olivine-type lithium nickel phosphate was studied in DFT (r2SCAN) (remark: with HSE06's ε∞), where its ω_max(Γ) with LO-TO splitting equals 1178 cm-1.

Within B3LYP, calomel (mercury(I) chloride) is found to have an ω_max(Γ) with LO-TO splitting of 294 cm-1.

AlTi₄N₃ MAX phase was studied in optB86b-vdW (remark: the same as without the splitting, since it is a metal in optB86b-vdW), where its ω_max(Γ) with LO-TO splitting equals 613 cm-1.

Within BEEF-vdW, Sr-122 (I4/mmm, No. 139) (remark: the same as without the splitting, since it is a metal in BEEF-vdW) is found to have an ω_max(Γ) with LO-TO splitting of 260 cm-1.

Sn₄As₃ (R3̄m, No. 166) was studied in hybrid DFT (HSE06) (remark: the same as without the splitting, since it is a metal in HSE06), where its ω_max(Γ) with LO-TO splitting equals 175 cm-1.

Within r2SCAN+U, harmonic, spinel zinc cobaltite is found to have an ω_max(Γ) with LO-TO splitting of 730 cm-1.

Within DFT (LDA), wulfenite (PbMoO4) (I41/a) is found to have an ω_max(Γ) with LO-TO splitting of 888 cm-1.

scheelite-type calcium molybdate was studied in revPBE, where its ω_max(Γ) with LO-TO splitting equals 874 cm-1.

Within r2SCAN+D4, zinc manganite (I4₁/amd, No. 141) (remark: with HSE06's ε∞) is found to have an ω_max(Γ) with LO-TO splitting of 734 cm-1.

Within B3LYP, tetragonal barium molybdate is found to have an ω_max(Γ) with LO-TO splitting of 913 cm-1.

double perovskite Ba2MgWO6 (Fm-3m) was studied in DFT (r2SCAN), where its ω_max(Γ) with LO-TO splitting equals 815 cm-1.

cubic boron arsenide was studied in r2SCAN+D3, where its ω_max(Γ) with LO-TO splitting equals 709 cm-1 and its longitudinal optical phonon frequency at the Γ point equals 709 cm-1. In the lab, BAs (F-43m) shows a zone-centre LO phonon of 714 cm⁻¹ (zinc blende, Raman scattering).

elpasolite cesium silver bismuth bromide was studied in PBE+D3, where its ω_max(Γ) with LO-TO splitting equals 175 cm-1.

Within PBE0, B2 cesium chloride is found to have an ω_max(Γ) with LO-TO splitting of 150 cm-1 and a longitudinal optical phonon frequency at the Γ point of 150 cm-1. When it is measured, the zone-centre LO phonon is 165 cm⁻¹ (CsCl type, infrared reflectivity oscillator fit).

antifluorite magnesium silicide was studied in DFT (r2SCAN), where its ω_max(Γ) with LO-TO splitting equals 353 cm-1 and its longitudinal optical phonon frequency at the Γ point equals 353 cm-1. In experiments on it, the zone-centre LO phonon is 350 cm⁻¹ (300 K, free-carrier Drude term subtracted, dispersive Fourier reflection spectroscopy).

beryllium (P6₃/mmc, No. 194) was studied in MS2 (remark: the same as without the splitting, since it has no polar mode), where its ω_max(Γ) with LO-TO splitting equals 690 cm-1.

Within r2SCAN0, cubic spinel zinc gallate is found to have an ω_max(Γ) with LO-TO splitting of 746 cm-1.

Within DFT-PBEsol, kyawthuite (bismuth antimonate) (C2/c, No. 15) is found to have an ω_max(Γ) with LO-TO splitting of 733 cm-1.

potassium triniobate (Cmcm, No. 63) was studied in r2SCAN, harmonic, where its ω_max(Γ) with LO-TO splitting equals 1000 cm-1.

Within DFT (r2SCAN), CuCrO2 (R-3m) (remark: with HSE06's ε∞) is found to have an ω_max(Γ) with LO-TO splitting of 769 cm-1.

rock-salt potassium iodide was studied in DFT-PBEsol, where its ω_max(Γ) with LO-TO splitting equals 135 cm-1 and its longitudinal optical phonon frequency at the Γ point equals 135 cm-1. Measurements on it find a zone-centre LO phonon of 139 cm⁻¹ (rock-salt, single crystal, from assignment of second-order Raman spectra).

Within DFT (r2SCAN), magnesium ferrite (Imma, No. 74) (remark: with HSE06's ε∞) is found to have an ω_max(Γ) with LO-TO splitting of 744 cm-1.

zinc tungstate (P2/c, No. 13) was studied in HSEsol, where its ω_max(Γ) with LO-TO splitting equals 940 cm-1.

Within hybrid DFT (HSE06), 2H-tin disulfide is found to have an ω_max(Γ) with LO-TO splitting of 366 cm-1.

Within revPBE+D3, KEuGeS₄ (P2₁, No. 4) (remark: the same as without the splitting, since it is a metal in revPBE+D3) is found to have an ω_max(Γ) with LO-TO splitting of 406 cm-1.

rock-salt LiBr (Fm-3m) was studied in RPBE, where its ω_max(Γ) with LO-TO splitting equals 308 cm-1 and its longitudinal optical phonon frequency at the Γ point equals 308 cm-1. Experiment gives it a zone-centre LO phonon of 325 cm⁻¹ (NaCl type, infrared reflectivity oscillator fit).

calcite-type iron borate (R3̄c, No. 167) was studied in revPBE, where its ω_max(Γ) with LO-TO splitting equals 1238 cm-1.

Within r2SCAN+U, T′-Nd2CuO4 (I4/mmm) (remark: with HSE06's ε∞) is found to have an ω_max(Γ) with LO-TO splitting of 620 cm-1.

rock-salt calcium selenide was studied in r2SCAN0, where its ω_max(Γ) with LO-TO splitting equals 271 cm-1 and its longitudinal optical phonon frequency at the Γ point equals 271 cm-1. In the lab, CaSe (Fm-3m) shows a zone-centre LO phonon of 220 cm⁻¹.

alpha-tin (Fd3̄m, No. 227) was studied in PBE+D3 (remark: the same as without the splitting, since it has no polar mode), where its ω_max(Γ) with LO-TO splitting equals 180 cm-1. When it is measured, the zone-centre LO phonon is 6 THz (α (diamond type)).

Within PBE0, zinc-blende CdTe (F-43m) is found to have an ω_max(Γ) with LO-TO splitting of 164 cm-1 and a longitudinal optical phonon frequency at the Γ point of 164 cm-1. Measurements on it find a zone-centre LO phonon of 168 cm⁻¹ (zincblende, 300 K, FIR reflectivity and Raman).

Within HSEsol, B1 lithium hydride is found to have an ω_max(Γ) with LO-TO splitting of 1130 cm-1 and a longitudinal optical phonon frequency at the Γ point of 1130 cm-1. In experiments on it, the zone-centre LO phonon is 1114 cm⁻¹.